DFT results

According to r2SCAN meta-GGA, the (010) surface of Mg4Ti6O4N5 in Cmmm has a γ_surf of 1.03 J m-2. At the r2SCAN meta-GGA level, cubic Ni6IrO8 in Fm-3m, no. 225 shows a V/N of 9.8 A^3/atom. At the rev-vdW-DF2 level, tetragonal W2Ge in P4/nmm, no. 129 shows a formation energy of 0.05 eV/atom. According to r²SCAN+D4, monoclinic Bi2SeS2 in P2_1/m, no. 11 has a net magnetization of 0.00 μ_B/atom. According to r2SCAN meta-GGA, TiV2W in Fm-3m has a V/N of 15.0 A^3/atom. According to the study of a defect (r²SCAN+rVV10, along one configuration coordinate), P on S's site in GeS2 in I-43m has an acceptor-related photoluminescence bandwidth (room temperature) of 0.37 eV and a Huang–Rhys parameter S of the defect center of 10.7. According to r²SCAN+rVV10, monoclinic PdAlTe2(001) in P2/m, no. 10 has a workfunction of 4.86 eV. At the HSE06 hybrid DFT level, trigonal Si4O7Te in P-3m1, no. 164 shows a calculated smallest direct gap of 4.52 eV.